DFT results

DFT (r2SCAN) run on underdense amorphous InGaZnO4 of density 5.24 g/cm³, O vacancy (charge +1; the missing O was bonded to 2 Ga and 1 Zn; nearest metals Ga at 1.8 Å, Ga at 1.8 Å, Zn at 2.2 Å, Ga at 3.2 Å and In at 3.4 Å) (remark: not checked against measurements; a learned potential made the glass; this form is never the stable one in HSE06) finished: In, Ga and H hyperfine-induced ESR width (SD of the full spectrum about its centre) = 43.7 mT, standard deviation of the complete electron paramagnetic resonance line shape from hyperfine coupling to all indium, gallium and hydrogen nuclei but the single largest contributor = 27.4 mT, spin participation number divided by the number of atoms in the cell (N ≈ 170) = 0.059
DFT (r2SCAN) run on a-InGaZnO (In:Ga:Zn = 1:3:2), O vacancy holding one H (charge 0; as H on metal; the missing O was bonded to 2 In and 1 Ga; nearest metals In at 1.7 Å, In at 2.0 Å, Ga at 2.2 Å, Zn at 3.4 Å and Zn at 3.5 Å) (remark: not checked against measurements; a learned potential made the glass; this form is never the stable one in HSE06) finished: In, Ga and H hyperfine-induced ESR width (SD of the full spectrum about its centre) = 481.3 mT, standard deviation of the complete electron paramagnetic resonance line shape from hyperfine coupling to all indium, gallium and hydrogen nuclei but the single largest contributor = 57.8 mT, spin participation number divided by the number of atoms in the cell (N ≈ 170) = 0.037
LAK on r²SCAN geometries run on a-InGaZnO (In:Ga:Zn = 1:1:4), O vacancy (charge +1) (remark: not checked against measurements; a learned potential made the glass; such forms are almost never the stable ones; some sites may ionize in a larger cell) finished: total In, Ga and H hyperfine broadening of the ESR signal (1σ), average of 21 sites = 74.0 mT, narrowest overall EPR linewidth (standard deviation) from In, Ga and H hyperfine interactions across 21 sites = 2.6 mT, SD of the complete ESR hyperfine pattern from In, Ga and H (maximum of 21 sites) = 412.3 mT, standard deviation (1σ) across 21 sites of the overall rms ESR linewidth from In, Ga and H hyperfine coupling = 95.6 mT
HSE06 on r²SCAN geometries run on a-Ga-Zn-O (cation ratio Ga:Zn = 5:1), O vacancy holding one H (charge 0; as H on metal; the missing O was bonded to 3 Ga; nearest metals Ga at 1.6 Å, Ga at 1.7 Å, Ga at 1.9 Å, Zn at 3.2 Å and Ga at 3.3 Å) (remark: not checked against measurements; a learned potential made the glass; this form is never the stable one in HSE06) finished: In, Ga and H hyperfine-induced ESR width (SD of the full spectrum about its centre) = 72.2 mT, standard deviation of the complete electron paramagnetic resonance line shape from hyperfine coupling to all indium, gallium and hydrogen nuclei but the single largest contributor = 28.1 mT, spin participation number divided by the number of atoms in the cell (N ≈ 170) = 0.041
DFT (r2SCAN) run on amorphous Ga2O3, interstitial H (charge 0; as unbonded H; nearest metals Ga at 2.4 Å, Ga at 2.7 Å, Ga at 2.8 Å, Ga at 2.9 Å and Ga at 3.0 Å) (remark: not checked against measurements; a learned potential made the glass; this form is never the stable one in HSE06) finished: In, Ga and H hyperfine-induced ESR width (SD of the full spectrum about its centre) = 24.1 mT, standard deviation of the complete electron paramagnetic resonance line shape from hyperfine coupling to all indium, gallium and hydrogen nuclei but the single largest contributor = 2.6 mT, spin participation number divided by the number of atoms in the cell (N ≈ 180) = 0.015
LAK on r²SCAN geometries run on a-Ga-Zn-O (cation ratio Ga:Zn = 1:1), O vacancy holding one H (charge 0; as H on metal; the missing O was bonded to 2 Ga and 2 Zn; nearest metals Zn at 1.9 Å, Ga at 2.1 Å, Ga at 2.1 Å, Zn at 2.3 Å and Zn at 3.2 Å) (remark: not checked against measurements; a learned potential made the glass; this form is never the stable one in HSE06) finished: In, Ga and H hyperfine-induced ESR width (SD of the full spectrum about its centre) = 15.6 mT, standard deviation of the complete electron paramagnetic resonance line shape from hyperfine coupling to all indium, gallium and hydrogen nuclei but the single largest contributor = 2.2 mT, spin participation number divided by the number of atoms in the cell (N ≈ 160) = 0.042